Simulation summary

RPBE gives migration of Zn atoms along the symmetric Σ7 [-111] tilt grain boundary on the (321) plane in fcc Rh (remark: the same calculation in r2SCAN missed its lab check) a segregation energy from the energetically most favorable site in bulk rhodium (negative if exothermic) of -0.14 eV.